Computed values

crystal & space group & system & method & result \\
\hline
rutile-type VF$_{2}$ & - & (001) facet, 8.2-Å-thick slab & PBE & largest on-site spin moment 2.752 Bohr magnetons \\
trigonal ordered Mg$_{0.5}$Zn$_{0.5}$Se & P3m1, #156 & (11$\bar{2}$0) facet, 4.1-Å-thick slab & PBE0@PBE & calculated smallest direct gap 4.607 eV \\